DFT results

| Formula | System | Method | Longest C-C bond length within the adsorbate [Å] | Co-O bond length within the adsorbate [Å] | C-O bond length within the adsorbate [Å] |
|---|---|---|---|---|---|
| Co(acac)3 adsorbed on Si-terminated CoSi2(111) precovered with 4.0 CH3 per nm² | 1.49 nm² cell, acac: acetylacetonate | rev-vdW-DF2 | 1.51 | 1.89 | 1.28 |